Calculated properties

At the LDA level, aluminium nitride (AlN) (+2% [11-20] uniaxial strain, lateral dimensions fixed) shows a total energy per atom referenced to zero strain of 4.830 meV/atom and a longitudinal stress in uniaxial tension (+) or compression (−) of 7.408 GPa.
At the revPBE level, SnAgCa2 in Amm2 (+1.2% biaxial strain parallel to (100)) shows a total energy per atom referenced to zero strain of 1.496 meV/atom and a mean in-plane normal stress in the tension-positive convention of 0.737 GPa.
According to r2SCAN, Ga2AlInO6 in Cm (+3.6% [100] uniaxial strain, lateral dimensions fixed) has a total energy per atom referenced to zero strain of 11.28 meV/atom and a longitudinal stress in uniaxial tension (+) or compression (−) of 7.664 GPa.
At the CHGNet 0.3.0 (machine-learned potential) level, NiPt2Fe in Cmmm (+1% biaxial strain parallel to (001)) shows a total energy per atom referenced to zero strain of 0.687 meV/atom and a mean in-plane normal stress in the tension-positive convention of 0.858 GPa.